Rb₄KAu₂Br₃ (space group P4/mmm) by r²SCAN+rVV10 → shear modulus 12 GPa, Young's modulus 29 GPa
Zr₃Fe₄Al₁₂ (space group P6₃/mmc) by DFT-r2SCAN → shear modulus 95 GPa, Young's modulus 224 GPa
AgV₂O₆ (space group C2/c) by r²SCAN+U → shear modulus 21 GPa, Young's modulus 55 GPa
Co₁₇Ni₁₂ (space group I-43m) by DFT-r2SCAN → shear modulus 63 GPa, Young's modulus 172 GPa
WNi₅Cu₃ (space group Pmmn) by DFT-r2SCAN → shear modulus 87 GPa, Young's modulus 231 GPa
Cu₂Re₃N₆ (space group P6₃/mcm) by DFT-r2SCAN → shear modulus 74 GPa, Young's modulus 200 GPa
PtTi₁₄As₇Te₁₄ (space group R-3) by DFT-r2SCAN → shear modulus 32 GPa, Young's modulus 80 GPa
Ba₄Mn₄MoO₃(PO₄)(P₂O₇)₃ (space group P1) by r²SCAN+U → shear modulus 26 GPa, Young's modulus 69 GPa